DFT results

Formula; System; Functional; Remark; Result
amorphous Si58La42 oxide; -; r2SCAN meta-GGA; a learned potential made the glass; static dielectric constant ε0 12.004
non-crystalline ZrO2-Bi2O3-TiO2 (molar ratio 62.5:25:12.5); -; r2SCAN+rVV10; "a learned potential made the glass; this method failed its lab check; its conductivities tend to be low"; vibrational thermal conductivity at 600 K in the Allen–Feldman model 0.871 W/m-K
non-crystalline O66.67Zr33.33; Li at the Zr position (Li_Zr), mean over sites, Fermi level at the valence band's top, against bcc Li and ω-Zr; r2SCAN meta-GGA; "the same calculation in HSE06 failed its lab check; a learned potential made the glass"; "formation energy E^f[X^q] at q = -1 9.93 eV; formation energy E^f[X^q] at q = -2 11.06 eV; formation energy E^f[X^q] at q = -3 11.60 eV"
non-crystalline Ge40Te38Sb22; -; r2SCAN+rVV10; a learned potential made the glass; "density 5.667 g/cc; Young's modulus of elasticity 32.256 GPa; average coordination number Z 3.077; avg. bond length 2.706 Å; formation energy per atom (E_form) 0.086 eV/atom"
non-crystalline HfO2-ZrO2-Ta2O5-SiO2 (molar ratio 61.6:24.9:8.1:5.4); -; r2SCAN+rVV10; a learned potential made the glass; "amorphous limit of thermal conductivity (Cahill–Pohl) at 300 K 0.93 W/m-K; high-T Cahill-Watson-Pohl minimum thermal conductivity 1.0 W/m-K; longitudinal elastic wave speed 4.87 km s⁻¹; transverse sound velocity vt 2.53 km s⁻¹"
amorphous Zr50Bi30Ti20 oxide; -; r2SCAN+rVV10; "a learned potential made the glass; this method failed its lab check; its conductivities tend to be low"; "Allen–Feldman thermal conductivity κAF at 300 K 0.765 W/m-K; coefficient of thermal diffusivity at 300 K 0.332 mm²/s"
non-crystalline La2O3-Nb2O5-Ta2O5 (molar ratio 50:37:13); -; r2SCAN+rVV10; "a learned potential made the glass; this method failed its lab check; its conductivities tend to be low"; "Allen–Feldman thermal conductivity κAF at 300 K 0.703 W/m-K; coefficient of thermal diffusivity at 300 K 0.319 mm²/s"
non-crystalline Al2O3-SiO2-Y2O3 (molar ratio 57.5:33.3:9.2); -; a learned potential; -; "density 3.084 g/cc; atom density 81.027 atoms/nm³; mean cation co-ordination number 4.552"
non-crystalline Se57S30Ge13; -; r2SCAN with HSE06's shift; "a learned potential made the glass; this method failed a lab check: Tauc gap, between like materials"; computed Tauc bandgap Eg 1.869 eV
non-crystalline S55Te38Ge7; -; r2SCAN+rVV10; a learned potential made the glass; static dielectric constant ε0 19.0
a-Co74Si16Ta10; -; r2SCAN meta-GGA; "a learned potential made the glass; some cells are partly ordered; this method failed its lab check"; lattice component of the thermal conductivity at 300 K 0.71 W/m-K
non-crystalline In2O3-MgO-SnO2-HfO2 (molar ratio 21.2:35.2:27.9:15.8); -; r2SCAN+rVV10; "a learned potential made the glass; this method failed its lab check; its conductivities tend to be low"; "vibrational thermal conductivity at 100 K in the Allen–Feldman model 0.421 W/m-K; vibrational thermal conductivity at 150 K in the Allen–Feldman model 0.579 W/m-K; vibrational thermal conductivity at 200 K in the Allen–Feldman model 0.693 W/m-K; vibrational thermal conductivity at 250 K in the Allen–Feldman model 0.773 W/m-K; vibrational thermal conductivity at 400 K in the Allen–Feldman model 0.896 W/m-K; vibrational thermal conductivity at 500 K in the Allen–Feldman model 0.932 W/m-K"